Simulation summary

r²SCAN+rVV10 and r²SCAN predicts that ZrSnS3 (Pnma) has a band center of the strongest IR absorption of 172 cm^-1, an IR intensity of the most intense mode of 1413 km/mol, an infrared intensity sum of 3111 km/mol and a maximum polar LO phonon wavenumber of 339 cm^-1. DFT (r2SCAN) gives garnet-type Ca3Sc2Ge3O12 a band center of the strongest IR absorption of 683 cm^-1, an IR intensity of the most intense mode of 2849 km/mol, an infrared intensity sum of 15370 km/mol and a maximum polar LO phonon wavenumber of 806 cm^-1. DFT (r2SCAN) gives In3(PO4)2 (I-43d) a band center of the strongest IR absorption of 1037 cm^-1, an IR intensity of the most intense mode of 3309 km/mol, an infrared intensity sum of 10233 km/mol and a maximum polar LO phonon wavenumber of 1112 cm^-1. r²SCAN and HSE06 gives SrCuMgF6 (P-31c) a band center of the strongest IR absorption of 379 cm^-1, an IR intensity of the most intense mode of 874 km/mol, an infrared intensity sum of 2024 km/mol and a maximum polar LO phonon wavenumber of 535 cm^-1. DFT (r2SCAN) gives BeGeAsP (I212121, #24) a band center of the strongest IR absorption of 569 cm^-1, an IR intensity of the most intense mode of 208 km/mol, an infrared intensity sum of 788 km/mol and a maximum polar LO phonon wavenumber of 581 cm^-1. r²SCAN and HSE06 gives SrN (strontium nitride) (C2/m, #12) a band center of the strongest IR absorption of 276 cm^-1, an IR intensity of the most intense mode of 464 km/mol, an infrared intensity sum of 1230 km/mol and a maximum polar LO phonon wavenumber of 450 cm^-1. r²SCAN+rVV10 and r²SCAN predicts that HgZnTe2 (mercury zinc telluride) (Pmc21, #26) has a band center of the strongest IR absorption of 180 cm^-1, an IR intensity of the most intense mode of 89.6 km/mol, an infrared intensity sum of 539 km/mol and a maximum polar LO phonon wavenumber of 192 cm^-1. DFT (r2SCAN) predicts that LiYb2Cl5 (lithium ytterbium chloride) (C2/c, #15) has a band center of the strongest IR absorption of 197 cm^-1, an IR intensity of the most intense mode of 183 km/mol, an infrared intensity sum of 1439 km/mol and a maximum polar LO phonon wavenumber of 340 cm^-1. DFT (r2SCAN) predicts that Y2MoO3(SeO3)3 (P-1, #2) has a band center of the strongest IR absorption of 568 cm^-1, an IR intensity of the most intense mode of 1641 km/mol, an infrared intensity sum of 14274 km/mol and a maximum polar LO phonon wavenumber of 963 cm^-1. DFT (r2SCAN) gives beta-LiUO2(AsO4) (P-1, #2) a band center of the strongest IR absorption of 782 cm^-1, an IR intensity of the most intense mode of 1241 km/mol, an infrared intensity sum of 6551 km/mol and a maximum polar LO phonon wavenumber of 971 cm^-1. r²SCAN+rVV10 and r²SCAN gives orthorhombic BiSbSe3 (Pnma, #62) a band center of the strongest IR absorption of 78 cm^-1, an IR intensity of the most intense mode of 921 km/mol, an infrared intensity sum of 2392 km/mol and a maximum polar LO phonon wavenumber of 222 cm^-1. DFT (r2SCAN) gives MgH4C4O6 (C2/c, #15) a band center of the strongest IR absorption of 3220 cm^-1, an IR intensity of the most intense mode of 3993 km/mol, an infrared intensity sum of 9516 km/mol and a maximum polar LO phonon wavenumber of 3311 cm^-1. DFT (r2SCAN) predicts that MgAlO(PO4) (P21/c, #14) has a band center of the strongest IR absorption of 1134 cm^-1, an IR intensity of the most intense mode of 822 km/mol, an infrared intensity sum of 5451 km/mol and a maximum polar LO phonon wavenumber of 1246 cm^-1. r²SCAN+rVV10 and r²SCAN predicts that Rb2PtAs2 (rubidium platinum arsenide) (Cmcm, #63) has a band center of the strongest IR absorption of 87 cm^-1, an IR intensity of the most intense mode of 69.1 km/mol, an infrared intensity sum of 313 km/mol and a maximum polar LO phonon wavenumber of 282 cm^-1. DFT (r2SCAN) gives Li2SnF6 (lithium tin fluoride) (P42/mnm, #136) a band center of the strongest IR absorption of 301 cm^-1, an IR intensity of the most intense mode of 573 km/mol, an infrared intensity sum of 2373 km/mol and a maximum polar LO phonon wavenumber of 632 cm^-1. r²SCAN+rVV10 and r²SCAN gives Cs2Hg3Ge2S8 (P-1, #2) a band center of the strongest IR absorption of 384 cm^-1, an IR intensity of the most intense mode of 513 km/mol, an infrared intensity sum of 3348 km/mol and a maximum polar LO phonon wavenumber of 407 cm^-1.